DFT results

PBEsol ΔSCF on r2SCAN+rVV10 geometries gives a Ti atom (bonded to 4 Cl, and to O of the surface) of intact adsorbed TiCl4 on TiN(111) covered by 2/3 ML O + 1/3 ML OH, both on the N sites that continue the bulk lattice (coverage = 1.08/nm2) (remark: its lab check passed, but had no case like this; an idealized termination; less sure for a transition metal in a compound) a core-level Ti 2p3/2 binding-energy shift (relative to the substrate's own line) of 1.25 eV.